| Crystal | Space group | Case | Theory | Remark | A(⁹¹Zr) principal value (smallest in magnitude) [MHz] | ⁹¹Zr principal hyperfine coupling constant of intermediate magnitude [MHz] | Largest-magnitude principal value of the ⁹¹Zr hyperfine tensor [MHz] |
|---|---|---|---|---|---|---|---|
| HfZrO4 | Pc | Sc on Hf's site next to interstitial H, polar orthorhombic phase, Hf and Zr in alternate (001) planes, charge -1, spin 1/2, about C1 symmetry, nucleus: Zr with 7 O at 2.06 to 2.30 Å, with the most spin | hybrid DFT (HSE06) | hardly checked against measurements for such a metal; this charge is never the stable one; much of the isotropic part may be the PAW potential's error; the isotropic part is numerically unsure by about 3 MHz; the orbital term is left out, and may be large; the isotropic part lacks core polarization | 11.0 | 58.5 | 64.6 |
| monoclinic ZrO₂ | - | substitutional Sr impurity at the Zr site complexed with a substitutional Ge impurity at the Zr site, charge -1, spin 1/2, about C1 symmetry, nucleus: Zr with 7 O at 2.07 to 2.21 Å, 2.16 Å from the atom with the most spin | hybrid DFT (HSE06) | this charge is never the stable one; the isotropic part is numerically unsure by about 3 MHz; the isotropic part lacks core polarization | 5.57 | 5.93 | 6.67 |